Computed values

compound, space group, case, functional, remark, mean clamped-ion dielectric constant, directionally averaged long-wavelength refractive index
ordered MgS0.6Se0.2Te0.2, "Imm2, orthorhombic", -, r2SCAN+D3(BJ)-ATM, -, 4.170, 2.042
MgBeGe2P4, "I-4, tetragonal", using the MgBeSi2P4 cell parameters, GGA-PBEsol, doubtful, 10.55, 3.248
SrCaZr2O6, Imm2, -, GGA-PBEsol, -, 4.664, 2.160
MgTiN2, "Pmmn, orthorhombic", -, GGA-PBEsol, doubtful, 10.13, 3.183